Calculated properties

Within HSE06 on r²SCAN geometries, an O atom (bonded to 1 Ga and 2 Zn; 3.26 Å from the defect) at an O vacancy (charge 0; the missing O was bonded to 4 Zn; nearest metals Zn at 1.6 Å, Zn at 1.8 Å, Zn at 1.8 Å, Zn at 2.9 Å and Zn at 3.1 Å) in amorphous multicomponent oxide with In, Ga and Zn cations in a mole ratio of 1:3:6 (remark: such values missed their lab check; a learned potential made the glass) is found to have a ¹⁷O quadrupole coupling constant (C_Q) of 2.94 MHz.
An O atom (bonded to 2 In and 1 Zn; 3.69 Å from the defect) at interstitial H (charge -1; as a hydroxyl; nearest metals Ga at 2.3 Å, Zn at 2.6 Å, Ga at 2.6 Å, In at 2.8 Å and In at 2.8 Å) in amorphous In-Ga-Zn oxide (In:Ga:Zn = 2:1:3) was studied in r2SCAN meta-GGA (remark: such values missed their lab check; a learned potential made the glass; metals trap two of the electrons, and in HSE06 such forms are almost never as stable as charge +1; includes a lasting rearrangement of the glass), where its ¹⁷O quadrupole coupling constant (C_Q) equals 4.30 MHz and its ηQ equals 0.45.
Within r2SCAN meta-GGA, an O atom (bonded to 3 In and 1 Zn; 2.56 Å from the defect) at interstitial H (charge +1; as a hydroxyl; nearest metals Zn at 2.4 Å, Zn at 2.4 Å, In at 2.7 Å, In at 2.9 Å and Ga at 3.0 Å) in amorphous multicomponent oxide with In, Ga and Zn cations in a mole ratio of 3:1:1 (remark: such values missed their lab check; a learned potential made the glass) is found to have a ¹⁷O quadrupole coupling constant (C_Q) of -1.64 MHz and a ηQ of 0.81.
Within r2SCAN meta-GGA, an O atom (bonded to 2 In and 1 Ga; 2.51 Å from the defect) at an O vacancy (charge +2; the missing O was bonded to 1 In, 1 Ga and 2 Zn; nearest metals Ga at 2.5 Å, In at 2.6 Å, Zn at 2.6 Å, Zn at 3.4 Å and Ga at 3.5 Å) in amorphous multicomponent oxide with In, Ga and Zn cations in a mole ratio of 1:2:1 (remark: such values missed their lab check; a learned potential made the glass) is found to have a ¹⁷O quadrupole coupling constant (C_Q) of 5.87 MHz and a ηQ of 0.16.
Within HSE06 on r²SCAN geometries, an O atom (bonded to 1 In and 2 Ga; 2.96 Å from the defect) at an O vacancy holding two H (charge +2; as one H on metal and a hydroxyl; the missing O was bonded to 3 Ga; nearest metals Ga at 1.5 Å, Zn at 2.9 Å, Ga at 3.0 Å, Ga at 3.0 Å and Ga at 3.0 Å) in amorphous multicomponent oxide with In, Ga and Zn cations in a mole ratio of 1:4:1 (remark: such values missed their lab check; a learned potential made the glass; includes a lasting rearrangement of the glass) is found to have a ¹⁷O quadrupole coupling constant (C_Q) of 3.59 MHz.
An O atom (bonded to 3 In; 3.34 Å from the defect) at interstitial H (charge +1; as a hydroxyl; nearest metals In at 2.6 Å, Ga at 2.7 Å, In at 2.7 Å, In at 3.3 Å and In at 3.4 Å) in amorphous multicomponent oxide with In, Ga and Zn cations in a mole ratio of 10:1:1 was studied in LAK on r²SCAN geometries (remark: such values missed their lab check; a learned potential made the glass; includes a lasting rearrangement of the glass), where its ¹⁷O quadrupole coupling constant (C_Q) equals 3.62 MHz.
Within HSE06 on r²SCAN geometries, an O atom (bonded to 1 In and 3 Zn; 3.21 Å from the defect) at an O vacancy (charge +2; the missing O was bonded to 2 In and 2 Zn; nearest metals Zn at 2.0 Å, In at 2.4 Å, Zn at 2.6 Å, In at 2.9 Å and Zn at 3.3 Å) in a-In-Zn-O (cation ratio In:Zn = 1:5) (remark: such values missed their lab check; a learned potential made the glass) is found to have a ¹⁷O quadrupole coupling constant (C_Q) of 2.31 MHz.
An O atom (neighbours Ga at 1.83 Å (which has 3 O), Ga at 1.98 Å (5 O), Ga at 2.07 Å (5 O); 2.87 Å from the defect) at an O vacancy (charge 0; the missing O was bonded to 2 Ga and 1 Zn; nearest metals Ga at 1.5 Å, Ga at 1.6 Å, Zn at 1.6 Å, Zn at 3.7 Å and Ga at 3.8 Å) in amorphous Ga-Zn oxide (Ga:Zn = 2:1) was studied in r2SCAN meta-GGA (remark: such values missed their lab check; a learned potential made the glass), where its ¹⁷O quadrupole coupling constant (C_Q) equals 3.58 MHz and its ηQ equals 0.54.
An O atom (bonded to 2 In and 1 Zn; 2.69 Å from the defect) at an O vacancy holding two H (charge 0; as two H on metals; the missing O was bonded to 1 In and 2 Zn; nearest metals Zn at 2.0 Å, In at 2.1 Å, Zn at 2.3 Å, In at 3.4 Å and In at 3.4 Å) in a-In-Zn-O (cation ratio In:Zn = 2:1) was studied in HSE06 on r²SCAN geometries (remark: such values missed their lab check; a learned potential made the glass), where its ¹⁷O quadrupole coupling constant (C_Q) equals 5.45 MHz.
Within HSE06 on r²SCAN geometries, an O atom (bonded to 3 In and 1 Zn; 3.30 Å from the defect) at an O vacancy with one H 2.3 Å away (charge -1; as H on metal; the missing O was bonded to 1 In and 2 Ga; the metals nearest to the vacant site are Ga at 1.7 Å, In at 1.7 Å, Ga at 2.2 Å, Zn at 3.2 Å and In at 3.2 Å) in amorphous multicomponent oxide with In, Ga and Zn cations in a mole ratio of 2:1:1 (remark: such values missed their lab check; a learned potential made the glass; it may ionize in a larger cell; metals trap two of the electrons, and in HSE06 such forms are almost never as stable as charge +1) is found to have a ¹⁷O quadrupole coupling constant (C_Q) of -3.13 MHz.
Within LAK on r²SCAN geometries, an O atom (bonded to 2 In and 1 Ga; 3.08 Å from the defect) at an O vacancy (charge +2; the missing O was bonded to 3 In and 1 Ga; nearest metals In at 2.3 Å, In at 2.4 Å, Ga at 2.4 Å, In at 2.5 Å and Ga at 3.7 Å) in amorphous multicomponent oxide with In, Ga and Zn cations in a mole ratio of 3:2:1 (remark: such values missed their lab check; a learned potential made the glass) is found to have a ¹⁷O quadrupole coupling constant (C_Q) of 4.92 MHz.
Within HSE06 on r²SCAN geometries, an O atom (bonded to 3 Ga; 2.58 Å from the defect) at an O vacancy holding one H (charge -1; as H on metal; the missing O was bonded to 1 In and 2 Ga; nearest metals Ga at 1.7 Å, Ga at 1.9 Å, In at 2.2 Å, In at 3.2 Å and Ga at 3.5 Å) in a-In-Ga-O (cation ratio In:Ga = 1:2) (remark: such values missed their lab check; a learned potential made the glass; the structure isn't a minimum in HSE06; metals trap two of the electrons, and in HSE06 such forms are almost never as stable as charge +1) is found to have a ¹⁷O quadrupole coupling constant (C_Q) of 6.89 MHz.